When tetragonal MgSnSb2 (space group I-42d, #122) is calculated with Meep, on r2SCAN+rVV10 with the gap of HSE06, the contrast of the mask's dense lines is 91.8 % and the mask's difference in best focus between two pitches is 13.1 nm.

We ran DFT-r2SCAN on orthorhombic Mg2OTe (space group Pmmn, #59) and found that its lattice thermal conductivity along a at 300 K by the Boltzmann equation in r2SCAN is 4.48 W/(m K), its lattice thermal conductivity along b at 300 K by the Boltzmann equation in r2SCAN is 5.89 W/(m K), its lattice thermal conductivity along c at 300 K by the Boltzmann equation in r2SCAN is 2.85 W/(m K), its free path beyond which half of the heat is carried at 300 K by the Boltzmann equation in r2SCAN is 8.2 nm, its mean lattice thermal conductivity with one isotope of each element at 300 K by the Boltzmann equation in r2SCAN is 4.49 W/(m K) and its share of the heat-carrying phonons' scattering that is by four-phonon collisions at 300 K by the Boltzmann equation in r2SCAN is 14.5 %.

When GaVF6 (space group R-3) is calculated with r2SCAN+rVV10, quasi-harmonic to first order, the mean linear thermal expansion from 300 to 1000 K by r2SCAN is 19.5 10⁻⁶/K, the thermal pressure coefficient at 300 K by r2SCAN is 1.86 MPa/K, the mean Grüneisen parameter at 300 K by r2SCAN with dispersion forces is 0.648 and the mean linear thermal expansion at 300 K by r2SCAN is 17.3 10⁻⁶/K.

We ran PBEsol, harmonic on hexagonal Ni6Si2B (space group P-62m, #189) and found that its lowest optical phonon at Γ (negative if imaginary) by PBEsol is 161 cm⁻¹, its highest phonon at Γ without the LO shift by PBEsol is 586 cm⁻¹, its lowest phonon among the waves that double the cell (negative if imaginary) by PBEsol is 17 cm⁻¹, its most imaginary phonon (negative, or 0 if there is none) by PBEsol is 0 cm⁻¹, its top of the phonon spectrum by PBEsol is 651 cm⁻¹ and its mean phonon frequency by PBEsol is 260 cm⁻¹.

We ran r2SCAN+rVV10 on Ta5Ge3B (space group P63/mcm) and found that its formation energy is -0.53 eV per atom.

We ran G₀W₀@r2SCAN on triclinic Re2Se3S (space group P-1, #2) and found that its electrons' onset of fast impact ionisation by G0W0 is 3.56 eV, its calculated band gap by G0W0, as the ionisation rates use it is 1.65 eV, its holes' onset of fast impact ionisation by G0W0 is 3.7 eV and its lifetime of electrons 15 eV above the conduction bottom by G0W0 is 0.58 fs.

We ran r2SCAN with the gap of HSE06, with independent particles on tetragonal SrPbTi2O6 (space group P4/mmm, #123) and found that its film's extinction coefficient k at 633 nm is 0.00 and its film's refractive index n at 633 nm is 2.53.

We ran r2SCAN, from the optical spectrum on orthorhombic TaW (space group Imma, #74) and found that its plasma energy of the free electrons is 6.64 eV.

When tetragonal MgCdSi2P4 (space group I-4, #82) is calculated with PBEsol, with HSE06's band energies, the acoustic phonons' share of the holes' resistance, to the nearest 5% is 10 %, the momentum relaxation time of holes is 59 fs, the hole mobility along c, where the crystal is tetragonal, trigonal or hexagonal is 230 cm²/(V s), the hole mobility from full matrix elements, along the best axis is 230 cm²/(V s), the size of the Seebeck coefficient with 10¹⁸ holes per cm³, by that model is 380 μV/K and the holes' density-of-states mass on HSE06's bands is 0.57 mₑ.

When monoclinic InAl2As3 (space group Cc, #9) is calculated with r2SCANh, the magnetic moment is 0.00 μB per atom.

When Zr3Tc2Pd (space group P4/mmm) is calculated with DFT-r2SCAN, the volume is 18.0 Å³ per atom.

We ran DFT-HSE06 on tetragonal Ag2CuTaTe4 (space group P-42m, #111) and found that its calculated least direct gap is 2.26 eV.

We ran time-dependent LDA on Cs2ReCl6 (space group Fm-3m) and found that its main peak of electron energy loss by TDDFT is 22.9 eV.

When rhombohedral IrPt (space group R-3m, #166) is calculated with Eliashberg theory (on r2SCAN's linear response, with PBEsol's spin-orbit correction), the product of λ and the phonons' mean square energy in r2SCAN, with any correction for spin-orbit coupling is 120 meV² and the logarithmic mean energy of the phonons that couple is 14.1 meV.

When monoclinic Y2NiMnO6 (space group P21/c, #14) (temperature: 300) is calculated with DFT-HSE06, the share of the heat-carrying phonons' scattering that is by four-phonon collisions at 300 K by the Boltzmann equation in HSE06 is 5.0 % and the free path beyond which half of the heat is carried at 300 K by the Boltzmann equation in HSE06 is 50.4 nm.

When chalcopyrite LiInTe2 (carriers: electrons) is calculated with PBEsol, with HSE06's band energies, the electron mobility from full matrix elements, along the best axis is 320 cm²/(V s), the electron mobility in the basal plane, where the crystal is tetragonal, trigonal or hexagonal is 320 cm²/(V s), the electron mobility along c, where the crystal is tetragonal, trigonal or hexagonal is 250 cm²/(V s), the weighted electron mobility, the mobility times the density-of-states mass to the power 3/2 is 35 cm²/(V s), the momentum relaxation time of electrons is 44 fs and the size of the Seebeck coefficient with 10¹⁸ electrons per cm³, by that model is 290 μV/K.

When cubic MnPtZn2 (space group Fm-3m, #225) (double counting: fixed, bands: r2scan, kelvin: 600) is calculated with r2SCAN+DMFT at 600 K with a fixed double counting, the resistivity's change with a tenth of the assumed scattering rate is 1 %, the paramagnet's power factor at 600 K by DMFT is 0.1 μW/(cm K²) and the electrons' thermal conductivity at 600 K by DMFT is 9.1 W/(m K).

We ran r2SCAN+U on monoclinic Ce3VO6 (space group P21/c, #14) and found that its shear modulus is 46 GPa and its Young's modulus is 124 GPa.

When C6O3N6 (space group P212121) is calculated with DFT-HSE06, the calculated band gap is 5.19 eV.

We ran an optimally tuned hybrid (PBE-based) on Zr3TiO8 (space group Fmm2) and found that its tuned share of exact exchange at short range is 24.2 % and its spread of the Wannier function that it's tuned on is 1.09 Å².

When orthorhombic Ag2CdSnTe2Se2 (space group Fmm2, #42) is calculated with DFT-HSE06, the calculated least direct gap is 0.41 eV.

When orthorhombic MgAg5Al2 (space group Immm, #71) is calculated with r2SCAN, from the Fermi surface, the mean plasma frequency is 6.49 eV.

Measurements on BaCu2SnSe4 (Ama2) find a band gap of 1.72 eV (orthorhombic). We ran DFT-HSE06 on BaCu2SnSe4 (space group Ama2) and found that its calculated band gap is 1.54 eV.

We ran r2SCAN+rVV10 on the (01-12) surface of rhombohedral Y3ScO6 (space group R3, #146) and found that its surface energy is 1.40 J/m².

When tetragonal Ag2HgSnTe4 (space group I-4, #82) is calculated with r2SCANh, the formation energy is -0.22 eV per atom.

We ran DD-RSH-CAM with spin-orbit coupling on rhombohedral YAlCO (space group R-3m, #166) and found that its calculated excess of the least direct gap over the band gap by DD-RSH-CAM is 0.95 eV.

We ran Boltzmann equation in r2SCAN on tetragonal AcOBr (space group P4/nmm, #129) and found that its share of the lattice thermal conductivity that is tunnelling between modes at 300 K by the Boltzmann equation in r2SCAN is 2.05 %, its ratio of the lattice thermal conductivity in r2SCAN with dispersion forces at 300 K in the best direction to that in the worst is 4.32, its lattice thermal conductivity in r2SCAN with dispersion forces at 300 K in the worst direction is 1.54 W/(m K), its mean width of the phonons, as a share of their frequency, in r2SCAN with dispersion forces at 300 K is 1.22 % and its mean lattice thermal conductivity in r2SCAN (with dispersion forces for layers and chains) at 300 K is 4.96 W/(m K).

When orthorhombic Zr3AlO (space group Cmcm, #63) is calculated with isotropic Eliashberg theory in r2SCAN, the superconducting temperature by isotropic Eliashberg theory is 0.5 K.

When the (21-30) surface of GdRu3B2 (space group P6/mmm) is calculated with DFT-r2SCAN, the work function is 3.55 eV.

When monoclinic Cs3VF8 (space group Cm, #8) is calculated with r2SCAN+U, the density is 4.15 g/cm³ and the energy above competing phases is 31 meV/atom.

We ran r2SCAN+rVV10 on orthorhombic MgRh2 (space group Pnma, #62) and found that its shear modulus is 64 GPa and its Young's modulus is 170 GPa.

We ran r2SCAN with the coupling to phonons on Sc2CoAl4Si2 (space group I4/mmm) and found that its Sommerfeld coefficient γ in r2SCAN, with any correction for spin-orbit coupling is 5.53 mJ/(mol K²).